Simulation summary

When an O atom (bonded to 1 In, 1 Ga and 1 Zn; 2.93 Å from the defect) at interstitial H (charge +1; as a hydroxyl; nearest metals Ga at 2.5 Å, Ga at 2.5 Å, In at 2.7 Å, In at 2.7 Å and In at 3.0 Å) in amorphous InGaZnO4 generated with a cooling rate of 3 K/ps is calculated with LAK on r²SCAN geometries (remark: such values missed their lab check; a learned potential made the glass), the quadrupole coupling C_Q of ¹⁷O is 4.82 MHz.